Q: What does DFT (PBEsol) give for orthorhombic Cd2AgBiO4 (space group Pmc2_1, orthorhombic)?
A: The mean atomic volume is 16 Å3/atom.

Q: What does DFT (r2SCAN) give for Cu3Au-type PtCu3?
A: The mean atomic volume is 13 Å3/atom.

Task: estimate the PET-OMat-S (machine-learned potential) result for monoclinic Ta3Nb2C5 (space group C2/m, monoclinic) (+2.4% biaxial strain in the (001) plane).
Answer: mean atomic volume 12 Å3/atom

Task: estimate the PBE+U result for Ba3Cr2O5F2 (space group I4/mmm).
Answer: mean atomic volume 15 Å3/atom